DFT results

Calculations on the band of the bend of CH bonded to two C and Hf (mixed with the C-C stretch of CH bonded to two C and Hf; skeletal bend at Hf bonded to six C and two O; the 4th highest in wavenumber of 7 such; one mode per cell) at the reacting site after the step O-H* + Hf(MeCp)2Me(OMe) → O-Hf(MeCp)Me(OMe)* + MeCpH on α-cristobalite SiO₂(101) surface with 4.9 single silanol groups per nm² (lateral cell size 1.6 nm²) with r2SCAN+rVV10 (remark: such values missed their lab check in r2SCAN+rVV10; the product may have lower forms) yield an ω_harm of 956 cm⁻¹.